DFT results

PET-MAD-S 1.6 (machine-learned potential) run on monoclinic Hf4ZrTiN2 (C2/m) finished: energy relative to the composition-weighted average of Hf2TiN and Hf2ZrN in their Immm forms = 20.70 meV/atom